First-principles data

Within r2SCAN meta-GGA, Ta4Pd (P4/nmm) is found to have a net spin moment of 0.00 Bohr magnetons per atom.

NaZr3N4 (R-3m) was studied in r2SCAN meta-GGA, where its bulk modulus B equals 157 GPa.

Within r2SCAN meta-GGA, TbNi4Cd (F-43m) (remark: 4f moments left out; the magnetic order is undecided) is found to have a maximum local magnetic moment of 0.21 μB, a magnetisation μ_0M of 0.09 T, a spin polarization ratio at the Fermi energy (absolute value) of 32 % and a lowest energy among non-FM spin configurations, referenced to FM of 2 meV per magnetic atom.

Within r²SCAN+rVV10, the (01-12) surface of CaHgO2 (R-3m) is found to have an E_vac − E_VBM of 6.36 eV.

Within r2SCAN meta-GGA, Y6Bi17TiO36 (P1) is found to have a shear elastic modulus of 26 GPa and an elastic modulus of 66 GPa.

Within r2SCAN meta-GGA, Pd7Al3 (C2/m) is found to have a ρ_calc of 9.51 g/cc, a signed distance to the hull of all other phases (positive above) of 1 meV atom⁻¹, an atomisation energy per atom of 4.71 eV/atom and a density of states at the Fermi level of 0.29 per eV per atom.

A magnesium atom occupying an indium lattice site in In2SnTe (I-42d) was studied in derived from HSE06, and from the study of a defect (r²SCAN+rVV10, against HSE06's band edges), where its defect formation energy of ionised magnesium at the valence band edge equals 1.37 eV.

Fe3Al2Si4 (Cmcm) was studied in r2SCAN meta-GGA (remark: −2.22 eV on another face), where its r2SCAN-calculated fluorine adsorption energy ΔE_F equals -1.758 eV.

B3 MgO was studied in HSE06 hybrid DFT, where its calculated minimum direct band gap equals 5.29 eV. As measured, MgO (magnesia, Fm-3m) has a band gap of 7.8 eV.

Ag24ReP23S24 (Cm) was studied in r2SCAN meta-GGA, where its enthalpy of formation equals -0.13 eV/atom.

Within the Bethe-Salpeter equation (on r²SCAN's bands, from HSE06's gap), PbHf24Si7O64 (P-42m) (gap: HSE06) is found to have an optical gap (first bright exciton, based on the HSE06 fundamental gap) of 4.33 eV.

The (010) surface of Ca2Nb2O7 (P21/c) was studied in the study of adsorption in HSE06 (starting from r²SCAN's structures), where its HSE06 adsorption energy of H2O equals -0.98 eV.